First-principles data

According to r²SCAN+rVV10, the reaction O-H* + SnH4 → O-SnH3* + H2 (first ligand exchange) on hydroxylated rutile SnO₂(110) with 4.7 terminal and 4.7 bridging OH groups per nm² (1.29 nm² simulation cell) (remark: sensitive to the slab's thickness) has a d(H–H) at the TS (bond formed) of 0.88 Å, a d(Sn–O) at the TS (bond formed) of 2.26 Å, a d(O–H) at the TS (bond cleaved) of 1.37 Å, a d(Sn–H) at the TS (bond cleaved) of 2.01 Å and a lower bound on the imaginary mode frequency at the first-order saddle point of 319 1/cm.